Relaxed structures from a DFT study of P substituting for Si at the coincidence interface of C54 TiSi2(001) with Ta-terminated WC-type TaN(0001)

They can include metastable forms and reference structures, such as a clean host or a free molecule. Learned potentials proposed many of the starting structures, and made any amorphous part.

A slab (N57PSi83Ta76Ti42), relaxed in r2SCAN with the first 59 atoms held:
259
Lattice="11.873 4.1324 0 2.3153 12.3972 0 0 0 34.83" pbc="T T F"
N 11.844 4.145 13.745
N 8.96 4.377 13.738
N 6.085 4.59 13.733
N 10.556 6.762 13.746
N 7.686 6.989 13.722
N 4.837 7.207 13.717
N 1.982 7.398 13.747
N 12.201 9.172 13.735
N 6.466 9.595 13.705
N 3.54 9.807 13.711
N 9.671 14.342 13.713
N 4.454 2.196 13.775
N 1.575 2.393 13.783
N 3.201 4.788 13.755
N 9.325 9.377 13.777
N 10.945 11.767 13.788
N 8.063 11.978 13.762
N 5.159 12.203 13.761
N 12.563 14.166 13.763
Ta 7.452 3.585 15.12
Ta 4.952 8.907 15.101
Ta 4.6 3.892 15.247
Ta 1.677 4.059 15.21
Ta 11.893 5.793 15.221
Ta 8.993 6.063 15.205
Ta 6.201 6.26 15.228
Ta 3.402 6.442 15.21
Ta 10.73 8.451 15.205
Ta 7.803 8.623 15.22
Ta 2.095 9.028 15.248
Ta 12.369 10.837 15.216
Ta 6.556 11.261 15.179
Ta 3.634 11.432 15.209
Ta 11.091 13.462 15.218
Ta 8.157 13.649 15.183
Ta 2.965 1.464 15.34
Ta 9.436 11.041 15.331
Ta 12.641 15.888 15.252
Si 10.111 5.504 17.448
Si 2.297 7.098 17.423
Si 11.968 9.564 17.449
Si 7.32 9.838 17.435
Si 5.025 10.939 17.399
Si 9.688 13.972 17.405
Si 5.088 2.686 17.46
Si 5.08 5.472 17.479
Si 7.348 7.04 17.46
Si 12.4 7.008 17.458
Ti 7.539 4.386 17.619
Ti 4.884 8.118 17.614
Si 2.646 9.87 17.597
Si 12.076 15.005 17.581
Ti 2.792 4.176 17.679
Ti 9.619 8.371 17.657
Ti 11.904 12.332 17.666
Ti 2.766 12.532 17.655
Ti 7.364 12.45 17.655
Si 2.771 1.491 17.88
Si 9.625 11.016 17.877
Ta 2.973 1.469 6.51
Ta 7.47 3.642 6.503
Ta 4.588 3.86 6.507
Ta 1.707 4.078 6.51
Ta 11.966 5.819 6.509
Ta 9.086 6.036 6.504
Ta 6.204 6.253 6.501
Ta 3.323 6.47 6.504
Ta 10.701 8.429 6.508
Ta 7.821 8.647 6.503
Ta 4.939 8.864 6.5
Ta 2.058 9.081 6.504
Ta 12.316 10.82 6.508
Ta 9.436 11.039 6.509
Ta 6.555 11.258 6.506
Ta 3.674 11.475 6.506
Ta 11.05 13.43 6.507
Ta 8.169 13.648 6.508
Ta 12.666 15.823 6.506
N 4.471 2.192 7.983
N 1.591 2.411 7.985
N 11.849 4.152 7.981
N 8.969 4.368 7.977
N 6.086 4.585 7.976
N 3.206 4.802 7.981
N 10.585 6.762 7.981
N 7.704 6.979 7.975
N 4.822 7.195 7.974
N 1.941 7.413 7.979
N 12.2 9.153 7.983
N 9.32 9.373 7.981
N 6.439 9.59 7.975
N 3.556 9.807 7.976
N 10.934 11.763 7.983
N 8.055 11.981 7.982
N 5.172 12.2 7.981
N 12.549 14.155 7.979
N 9.668 14.371 7.98
Ta 2.971 1.469 9.411
Ta 7.468 3.642 9.397
Ta 4.586 3.859 9.404
Ta 1.706 4.077 9.408
Ta 11.964 5.819 9.407
Ta 9.084 6.036 9.399
Ta 6.204 6.253 9.395
Ta 3.322 6.469 9.399
Ta 10.7 8.429 9.405
Ta 7.821 8.647 9.398
Ta 4.939 8.864 9.392
Ta 2.058 9.08 9.4
Ta 12.316 10.82 9.406
Ta 9.436 11.039 9.409
Ta 6.554 11.258 9.401
Ta 3.672 11.475 9.402
Ta 11.05 13.429 9.404
Ta 8.168 13.647 9.404
Ta 12.665 15.823 9.402
N 4.823 7.195 10.845
N 6.442 9.592 10.847
N 3.555 9.808 10.849
N 4.466 2.191 10.867
N 1.59 2.409 10.869
N 11.846 4.152 10.86
N 8.968 4.368 10.852
N 6.084 4.584 10.852
N 3.205 4.799 10.859
N 10.582 6.762 10.859
N 7.703 6.98 10.851
N 1.944 7.412 10.858
N 12.2 9.154 10.862
N 9.322 9.376 10.861
N 10.935 11.761 10.865
N 8.057 11.98 10.861
N 5.171 12.204 10.863
N 12.551 14.155 10.859
N 9.668 14.368 10.854
Ta 2.965 1.468 12.334
Ta 7.467 3.639 12.291
Ta 4.583 3.856 12.313
Ta 1.704 4.075 12.317
Ta 11.957 5.819 12.316
Ta 9.082 6.037 12.303
Ta 6.2 6.252 12.294
Ta 3.327 6.464 12.304
Ta 10.699 8.433 12.312
Ta 7.825 8.654 12.299
Ta 4.942 8.866 12.281
Ta 2.059 9.081 12.308
Ta 12.321 10.821 12.314
Ta 9.443 11.039 12.332
Ta 6.557 11.261 12.303
Ta 3.67 11.477 12.304
Ta 11.054 13.424 12.311
Ta 8.168 13.643 12.307
Ta 12.662 15.821 12.311
Ti 3.795 6.252 19.626
Ti 8.615 6.256 19.61
Si 8.68 3.51 19.703
Si 6.186 4.85 19.685
Si 10.968 4.829 19.717
Si 1.409 4.877 19.694
Si 10.999 7.625 19.669
Si 6.23 7.662 19.693
Si 3.723 8.989 19.715
Ti 6.153 10.379 19.702
Si 13.297 11.804 19.724
Ti 8.56 14.521 19.712
Ti 1.458 2.14 19.804
Si 3.913 3.478 19.786
Si 8.491 9.034 19.77
Ti 10.949 10.357 19.791
Si 3.852 11.773 19.804
Si 8.53 11.793 19.829
Si 6.186 13.1 19.837
Si 10.86 13.123 19.799
Ti 13.296 14.515 19.776
Si 8.55 4.878 21.811
Ti 10.977 6.247 21.845
Ti 6.192 6.253 21.835
Si 3.855 7.626 21.846
Si 8.602 7.627 21.822
Si 1.452 0.721 21.907
Ti 3.851 2.123 21.924
Si 1.508 3.547 21.892
Si 6.257 3.536 21.856
Si 3.791 4.88 21.852
Ti 1.435 6.254 21.864
Si 6.118 8.973 21.861
Si 10.907 8.956 21.875
Ti 3.794 10.358 21.907
Ti 8.536 10.379 21.914
Si 6.199 11.739 21.92
Si 10.947 11.774 21.888
Si 13.27 13.122 21.887
Si 8.508 13.153 21.907
Ti 10.921 14.539 21.877
Si 13.329 15.906 21.886
Si 9.738 6.927 23.943
Si 0.298 1.437 24.016
Si 2.598 2.808 24.016
Si 7.364 2.794 23.971
Ti 5.03 4.196 24.009
Ti 9.755 4.185 23.974
Si 2.679 5.581 24.002
Si 7.415 5.593 23.964
Si 4.978 6.929 24.02
Ti 2.631 8.313 23.998
Ti 7.393 8.329 23.977
Ti 12.13 8.316 24
Si 5.037 9.679 24.044
Si 9.8 9.703 23.972
Si 2.567 11.073 24.027
Si 12.102 11.075 23.997
Ti 4.973 12.442 24.027
Ti 9.732 12.445 24.002
Si 7.373 13.814 24.039
Si 12.145 13.837 23.997
Si 7.321 11.045 24.064
Si 2.625 1.462 26.134
Si 4.975 2.777 26.14
Ti 7.399 4.16 26.091
Si 9.735 5.609 26.079
Si 2.64 6.925 26.137
Si 7.364 6.909 26.066
Si 12.071 6.951 26.138
Ti 9.763 8.318 26.076
Si 2.636 9.691 26.141
Si 12.164 9.709 26.111
Si 9.758 11.04 26.099
Si 9.732 13.844 26.11
Si 12.028 15.209 26.115
Ti 2.643 4.188 26.179
Si 5.1 5.57 26.182
Si 7.449 9.655 26.213
Si 4.966 11.055 26.164
Ti 7.339 12.444 26.224
Ti 2.56 12.458 26.217
Ti 12.132 12.455 26.169
Ti 5.013 8.309 26.263
Ti 1.36 2.137 28.248
Si 1.29 4.874 28.233
Si 10.68 4.969 28.23
Ti 8.465 6.268 28.205
Ti 10.993 10.421 28.25
Si 8.711 11.55 28.217
Si 10.767 13.167 28.211
Ti 13.217 14.552 28.209
Si 8.555 3.444 28.289
Si 4.046 3.55 28.29
Ti 3.893 6.248 28.252
Si 1.561 7.528 28.261
Si 10.916 7.682 28.265
Ti 6.215 10.385 28.265
Si 3.942 11.74 28.285
Si 5.943 13.317 28.274
Ti 8.478 14.396 28.255
Si 8.713 8.921 28.377
Si 3.518 9.147 28.389
Si 6.38 4.619 28.46
P 5.426 8.114 28.835

A slab (N57PSi83Ta76Ti42), relaxed in r2SCAN with the first 59 atoms held:
259
Lattice="11.873 4.1324 0 2.3153 12.3972 0 0 0 34.83" pbc="T T F"
N 11.844 4.145 13.745
N 8.96 4.377 13.738
N 6.085 4.59 13.733
N 10.556 6.762 13.746
N 7.686 6.989 13.722
N 4.837 7.207 13.717
N 1.982 7.398 13.747
N 12.201 9.172 13.735
N 6.466 9.595 13.705
N 3.54 9.807 13.711
N 9.671 14.342 13.713
N 4.454 2.196 13.775
N 1.575 2.393 13.783
N 3.201 4.788 13.755
N 9.325 9.377 13.777
N 10.945 11.767 13.788
N 8.063 11.978 13.762
N 5.159 12.203 13.761
N 12.563 14.166 13.763
Ta 7.452 3.585 15.12
Ta 4.952 8.907 15.101
Ta 4.6 3.892 15.247
Ta 1.677 4.059 15.21
Ta 11.893 5.793 15.221
Ta 8.993 6.063 15.205
Ta 6.201 6.26 15.228
Ta 3.402 6.442 15.21
Ta 10.73 8.451 15.205
Ta 7.803 8.623 15.22
Ta 2.095 9.028 15.248
Ta 12.369 10.837 15.216
Ta 6.556 11.261 15.179
Ta 3.634 11.432 15.209
Ta 11.091 13.462 15.218
Ta 8.157 13.649 15.183
Ta 2.965 1.464 15.34
Ta 9.436 11.041 15.331
Ta 12.641 15.888 15.252
Si 10.111 5.504 17.448
Si 2.297 7.098 17.423
Si 11.968 9.564 17.449
Si 7.32 9.838 17.435
Si 5.025 10.939 17.399
Si 9.688 13.972 17.405
Si 5.088 2.686 17.46
Si 5.08 5.472 17.479
Si 7.348 7.04 17.46
Si 12.4 7.008 17.458
Ti 7.539 4.386 17.619
Ti 4.884 8.118 17.614
Si 2.646 9.87 17.597
Si 12.076 15.005 17.581
Ti 2.792 4.176 17.679
Ti 9.619 8.371 17.657
Ti 11.904 12.332 17.666
Ti 2.766 12.532 17.655
Ti 7.364 12.45 17.655
Si 2.771 1.491 17.88
Si 9.625 11.016 17.877
Ta 2.973 1.469 6.51
Ta 7.47 3.642 6.503
Ta 4.588 3.86 6.507
Ta 1.707 4.078 6.51
Ta 11.966 5.819 6.509
Ta 9.086 6.036 6.504
Ta 6.204 6.253 6.501
Ta 3.323 6.47 6.504
Ta 10.701 8.429 6.508
Ta 7.821 8.647 6.503
Ta 4.939 8.864 6.5
Ta 2.058 9.081 6.504
Ta 12.316 10.82 6.508
Ta 9.436 11.039 6.509
Ta 6.555 11.258 6.506
Ta 3.674 11.475 6.506
Ta 11.05 13.43 6.507
Ta 8.169 13.648 6.508
Ta 12.666 15.823 6.506
N 4.471 2.192 7.983
N 1.591 2.411 7.985
N 11.849 4.152 7.981
N 8.969 4.368 7.977
N 6.086 4.585 7.976
N 3.206 4.802 7.981
N 10.585 6.762 7.981
N 7.704 6.979 7.975
N 4.822 7.195 7.974
N 1.941 7.413 7.979
N 12.2 9.153 7.983
N 9.32 9.373 7.981
N 6.439 9.59 7.975
N 3.556 9.807 7.976
N 10.934 11.763 7.983
N 8.055 11.981 7.982
N 5.172 12.2 7.981
N 12.549 14.155 7.979
N 9.668 14.371 7.98
Ta 2.971 1.469 9.411
Ta 7.468 3.642 9.397
Ta 4.586 3.859 9.404
Ta 1.706 4.077 9.408
Ta 11.964 5.819 9.407
Ta 9.084 6.036 9.399
Ta 6.204 6.253 9.395
Ta 3.322 6.469 9.399
Ta 10.7 8.429 9.405
Ta 7.821 8.647 9.398
Ta 4.939 8.864 9.392
Ta 2.058 9.08 9.4
Ta 12.316 10.82 9.406
Ta 9.436 11.039 9.409
Ta 6.554 11.258 9.401
Ta 3.672 11.475 9.402
Ta 11.05 13.429 9.404
Ta 8.168 13.647 9.404
Ta 12.665 15.823 9.402
N 4.823 7.195 10.845
N 6.442 9.592 10.847
N 3.555 9.808 10.849
N 4.466 2.191 10.867
N 1.59 2.409 10.869
N 11.846 4.152 10.86
N 8.968 4.368 10.852
N 6.084 4.584 10.852
N 3.205 4.799 10.859
N 10.582 6.762 10.859
N 7.703 6.98 10.851
N 1.944 7.412 10.858
N 12.2 9.154 10.862
N 9.322 9.376 10.861
N 10.935 11.761 10.864
N 8.057 11.98 10.861
N 5.171 12.204 10.863
N 12.551 14.155 10.859
N 9.668 14.368 10.854
Ta 2.965 1.468 12.334
Ta 7.467 3.639 12.291
Ta 4.583 3.855 12.313
Ta 1.704 4.075 12.317
Ta 11.957 5.819 12.316
Ta 9.082 6.037 12.303
Ta 6.2 6.252 12.294
Ta 3.327 6.464 12.304
Ta 10.699 8.433 12.312
Ta 7.825 8.654 12.299
Ta 4.942 8.866 12.281
Ta 2.059 9.081 12.308
Ta 12.321 10.821 12.314
Ta 9.443 11.039 12.332
Ta 6.557 11.261 12.303
Ta 3.67 11.477 12.304
Ta 11.054 13.424 12.311
Ta 8.168 13.643 12.307
Ta 12.662 15.821 12.311
Ti 3.792 6.25 19.608
Ti 8.614 6.252 19.621
Si 8.685 3.507 19.712
Si 6.182 4.844 19.686
Si 10.969 4.838 19.726
Si 1.403 4.879 19.7
Si 11 7.627 19.687
Si 6.23 7.654 19.687
Si 3.729 8.994 19.7
Ti 6.155 10.379 19.69
Si 13.296 11.802 19.726
Ti 8.564 14.52 19.711
Ti 1.46 2.148 19.805
Si 3.919 3.479 19.771
Si 8.489 9.025 19.773
Ti 10.943 10.355 19.806
Si 3.857 11.784 19.792
Si 8.532 11.79 19.83
Si 6.195 13.107 19.826
Si 10.864 13.124 19.812
Ti 13.302 14.521 19.782
Si 3.785 4.883 21.822
Si 8.557 4.87 21.839
Ti 6.213 6.245 21.832
Si 3.845 7.623 21.807
Si 8.624 7.627 21.836
Si 6.137 8.972 21.832
Si 1.437 0.724 21.901
Ti 3.848 2.132 21.9
Si 1.495 3.549 21.907
Si 6.281 3.53 21.855
Ti 10.975 6.25 21.874
Ti 1.426 6.26 21.879
Si 10.9 8.957 21.92
Ti 3.784 10.361 21.873
Ti 8.557 10.371 21.917
Si 6.192 11.743 21.883
Si 10.951 11.777 21.912
Si 13.261 13.123 21.883
Si 8.52 13.153 21.905
Ti 10.919 14.54 21.903
Si 13.321 15.915 21.902
Si 4.973 6.917 23.925
Si 0.31 1.428 24.04
Si 2.599 2.782 24.016
Si 7.382 2.813 24.048
Ti 5.013 4.182 23.961
Ti 9.768 4.194 24.013
Si 2.659 5.558 23.98
Si 7.441 5.572 24
Si 9.732 6.945 24.006
Ti 2.638 8.308 23.971
Ti 7.382 8.313 23.965
Ti 12.139 8.308 24.047
Si 5.033 9.706 23.952
Si 2.569 11.053 24.026
Si 7.34 11.076 23.996
Ti 4.986 12.449 23.999
Ti 9.724 12.445 24.026
Si 7.375 13.846 23.982
Si 12.132 13.791 24.019
Si 9.801 9.709 24.056
Si 12.084 11.082 24.055
Si 2.691 1.377 26.122
Si 5.029 2.83 26.081
Si 5.117 5.604 26.05
Si 9.865 5.62 26.144
Si 2.592 6.925 26.092
Si 7.364 6.948 26.117
Ti 5.012 8.296 26.055
Si 2.687 9.652 26.13
Si 7.367 9.724 26.08
Si 4.939 11.043 26.115
Ti 7.35 12.46 26.116
Si 9.635 13.83 26.12
Si 12.199 15.154 26.079
Ti 2.656 4.204 26.166
Ti 7.495 4.198 26.224
Si 12.202 6.894 26.213
Ti 9.781 8.31 26.224
Si 12.127 9.735 26.16
Si 9.658 11.096 26.228
Ti 2.562 12.425 26.239
Ti 12.079 12.483 26.276
Si 10.818 14.644 28.045
P 3.996 3.603 28.155
Si 10.014 4.329 28.221
Si 6.206 5.083 28.2
Ti 3.845 6.134 28.162
Si 6.183 7.62 28.235
Si 3.837 8.864 28.241
Si 8.388 9.167 28.193
Ti 6.095 10.259 28.239
Si 3.975 11.785 28.241
Ti 1.844 2.258 28.263
Si 1.225 4.926 28.283
Ti 8.64 6.471 28.266
Si 1.678 7.506 28.295
Ti 10.857 10.323 28.291
Ti 13.421 14.395 28.281
Ti 8.279 14.456 28.252
Si 11.218 7.344 28.363
Si 8.423 11.73 28.389
Si 6.222 12.801 28.439
Si 11.602 12.63 29.071

A slab (N57Si84Ta76Ti42), relaxed in r2SCAN with the first 59 atoms held:
259
Lattice="11.873 4.1324 0 2.3153 12.3972 0 0 0 34.83" pbc="T T F"
N 11.844 4.145 13.745
N 8.96 4.377 13.738
N 6.085 4.59 13.733
N 10.556 6.762 13.746
N 7.686 6.989 13.722
N 4.837 7.207 13.717
N 1.982 7.398 13.747
N 12.201 9.172 13.735
N 6.466 9.595 13.705
N 3.54 9.807 13.711
N 9.671 14.342 13.713
N 4.454 2.196 13.775
N 1.575 2.393 13.783
N 3.201 4.788 13.755
N 9.325 9.377 13.777
N 10.945 11.767 13.788
N 8.063 11.978 13.762
N 5.159 12.203 13.761
N 12.563 14.166 13.763
Ta 7.452 3.585 15.12
Ta 4.952 8.907 15.101
Ta 4.6 3.892 15.247
Ta 1.677 4.059 15.21
Ta 11.893 5.793 15.221
Ta 8.993 6.063 15.205
Ta 6.201 6.26 15.228
Ta 3.402 6.442 15.21
Ta 10.73 8.451 15.205
Ta 7.803 8.623 15.22
Ta 2.095 9.028 15.248
Ta 12.369 10.837 15.216
Ta 6.556 11.261 15.179
Ta 3.634 11.432 15.209
Ta 11.091 13.462 15.218
Ta 8.157 13.649 15.183
Ta 2.965 1.464 15.34
Ta 9.436 11.041 15.331
Ta 12.641 15.888 15.252
Si 10.111 5.504 17.448
Si 2.297 7.098 17.423
Si 11.968 9.564 17.449
Si 7.32 9.838 17.435
Si 5.025 10.939 17.399
Si 9.688 13.972 17.405
Si 5.088 2.686 17.46
Si 5.08 5.472 17.479
Si 7.348 7.04 17.46
Si 12.4 7.008 17.458
Ti 7.539 4.386 17.619
Ti 4.884 8.118 17.614
Si 2.646 9.87 17.597
Si 12.076 15.005 17.581
Ti 2.792 4.176 17.679
Ti 9.619 8.371 17.657
Ti 11.904 12.332 17.666
Ti 2.766 12.532 17.655
Ti 7.364 12.45 17.655
Si 2.771 1.491 17.88
Si 9.625 11.016 17.877
Ta 2.973 1.469 6.51
Ta 7.47 3.642 6.503
Ta 4.588 3.86 6.507
Ta 1.707 4.078 6.51
Ta 11.966 5.819 6.509
Ta 9.086 6.036 6.504
Ta 6.204 6.253 6.501
Ta 3.323 6.47 6.504
Ta 10.701 8.429 6.508
Ta 7.821 8.647 6.503
Ta 4.939 8.864 6.5
Ta 2.058 9.081 6.504
Ta 12.316 10.82 6.508
Ta 9.436 11.039 6.509
Ta 6.555 11.258 6.506
Ta 3.674 11.475 6.506
Ta 11.05 13.43 6.507
Ta 8.169 13.648 6.508
Ta 12.666 15.823 6.506
N 4.471 2.192 7.983
N 1.591 2.411 7.985
N 11.849 4.152 7.981
N 8.969 4.368 7.977
N 6.086 4.585 7.976
N 3.206 4.802 7.981
N 10.585 6.762 7.981
N 7.704 6.979 7.975
N 4.822 7.195 7.974
N 1.941 7.413 7.979
N 12.2 9.153 7.983
N 9.32 9.373 7.981
N 6.439 9.59 7.975
N 3.556 9.807 7.976
N 10.934 11.763 7.983
N 8.055 11.981 7.982
N 5.172 12.2 7.981
N 12.549 14.155 7.979
N 9.668 14.371 7.98
Ta 2.971 1.469 9.411
Ta 7.468 3.642 9.397
Ta 4.586 3.859 9.404
Ta 1.706 4.077 9.408
Ta 11.964 5.819 9.407
Ta 9.084 6.036 9.399
Ta 6.204 6.253 9.395
Ta 3.322 6.469 9.399
Ta 10.7 8.429 9.405
Ta 7.821 8.647 9.398
Ta 4.939 8.864 9.392
Ta 2.058 9.08 9.4
Ta 12.316 10.82 9.406
Ta 9.436 11.039 9.409
Ta 6.554 11.258 9.401
Ta 3.672 11.475 9.402
Ta 11.05 13.429 9.404
Ta 8.168 13.647 9.404
Ta 12.665 15.823 9.402
N 4.823 7.195 10.845
N 6.442 9.592 10.847
N 3.555 9.808 10.849
N 4.466 2.191 10.867
N 1.59 2.409 10.869
N 11.846 4.152 10.86
N 8.968 4.368 10.852
N 6.084 4.584 10.852
N 3.205 4.799 10.859
N 10.582 6.762 10.859
N 7.703 6.98 10.851
N 1.944 7.412 10.858
N 12.2 9.154 10.862
N 9.322 9.376 10.861
N 10.935 11.761 10.864
N 8.057 11.98 10.861
N 5.171 12.204 10.863
N 12.551 14.155 10.859
N 9.668 14.368 10.854
Ta 2.965 1.468 12.334
Ta 7.467 3.639 12.291
Ta 4.583 3.855 12.313
Ta 1.704 4.075 12.317
Ta 11.957 5.819 12.316
Ta 9.082 6.037 12.303
Ta 6.2 6.252 12.294
Ta 3.327 6.464 12.304
Ta 10.699 8.433 12.312
Ta 7.825 8.654 12.299
Ta 4.942 8.866 12.281
Ta 2.059 9.081 12.308
Ta 12.321 10.821 12.314
Ta 9.443 11.039 12.332
Ta 6.557 11.261 12.303
Ta 3.67 11.477 12.304
Ta 11.054 13.424 12.311
Ta 8.168 13.643 12.307
Ta 12.662 15.821 12.311
Ti 3.792 6.249 19.609
Ti 8.613 6.252 19.62
Si 8.683 3.506 19.711
Si 6.181 4.843 19.686
Si 10.969 4.838 19.725
Si 1.403 4.879 19.7
Si 10.999 7.626 19.686
Si 6.229 7.652 19.688
Si 3.727 8.99 19.701
Ti 6.154 10.377 19.691
Si 13.295 11.801 19.726
Ti 8.563 14.519 19.711
Ti 1.46 2.146 19.805
Si 3.918 3.478 19.773
Si 8.489 9.025 19.771
Ti 10.942 10.355 19.806
Si 3.856 11.781 19.79
Si 8.53 11.79 19.83
Si 6.194 13.105 19.827
Si 10.862 13.123 19.812
Ti 13.3 14.519 19.781
Si 3.785 4.882 21.825
Si 8.553 4.871 21.837
Ti 6.21 6.243 21.834
Si 3.847 7.619 21.813
Si 8.62 7.626 21.836
Si 6.135 8.97 21.833
Si 1.442 0.72 21.898
Ti 3.847 2.13 21.904
Si 1.496 3.547 21.905
Si 6.279 3.528 21.856
Ti 10.973 6.249 21.871
Ti 1.425 6.258 21.88
Si 10.897 8.956 21.915
Ti 3.784 10.36 21.872
Ti 8.555 10.369 21.913
Si 6.19 11.741 21.885
Si 10.95 11.777 21.911
Si 13.262 13.122 21.882
Si 8.519 13.152 21.906
Ti 10.919 14.54 21.901
Si 13.32 15.913 21.898
Si 4.973 6.908 23.933
Si 0.307 1.424 24.03
Si 2.6 2.786 24.014
Si 7.384 2.818 24.048
Ti 5.015 4.183 23.965
Ti 9.767 4.196 24.003
Si 2.661 5.555 23.984
Si 7.437 5.568 24.006
Si 9.727 6.945 23.999
Ti 2.636 8.308 23.973
Ti 7.376 8.308 23.968
Ti 12.137 8.312 24.039
Si 5.029 9.706 23.953
Si 2.57 11.057 24.022
Si 7.339 11.067 23.99
Ti 9.725 12.443 24.027
Ti 4.985 12.453 24.002
Si 12.129 13.79 24.015
Si 7.377 13.854 23.989
Si 9.798 9.706 24.051
Si 12.084 11.077 24.053
Si 2.697 1.404 26.148
Si 5.031 2.823 26.101
Si 5.072 5.563 26.087
Si 9.835 5.617 26.141
Si 2.585 6.924 26.088
Si 7.345 6.951 26.116
Ti 4.996 8.298 26.057
Si 2.691 9.661 26.128
Si 7.366 9.723 26.088
Si 4.939 11.051 26.116
Ti 7.353 12.448 26.098
Si 9.634 13.823 26.109
Si 12.217 15.161 26.059
Ti 2.636 4.19 26.166
Ti 7.48 4.199 26.243
Si 12.173 6.893 26.17
Ti 9.765 8.306 26.217
Si 12.129 9.726 26.163
Si 9.67 11.081 26.23
Ti 2.559 12.436 26.23
Ti 12.083 12.478 26.267
Si 10.864 14.666 27.998
Si 3.994 3.53 28.211
Si 10.074 4.38 28.225
Si 6.101 4.96 28.235
Ti 3.835 6.215 28.188
Si 6.168 7.646 28.223
Si 3.855 8.902 28.248
Si 8.39 9.161 28.207
Si 3.956 11.792 28.239
Ti 1.648 2.185 28.28
Si 1.273 4.883 28.261
Ti 8.568 6.441 28.265
Si 11.122 7.296 28.283
Si 1.66 7.52 28.278
Ti 6.115 10.326 28.254
Ti 10.882 10.319 28.302
Si 6.164 12.968 28.276
Ti 8.379 14.432 28.274
Ti 13.42 14.411 28.278
Si 8.454 11.761 28.351
Si 11.579 12.649 29.052
